Formula	Symmetry	Method	Ga–Ga nearest-neighbor distance [angstrom]	dNN(Cu–Ga) [angstrom]	dNN(La–Ga) [angstrom]
LaCuGa6	P4/mmm	r2SCAN	2.43	2.55	3.34